tetragonal BeLi2GeSe4 in I-4 by SCAN0 → calculated band gap E_g 3.74 eV
hexagonal Ni2Rh3Hf3B in P-62m by r2SCAN → DOS within ~0.4 eV of E_F 0.422 states/eV per atom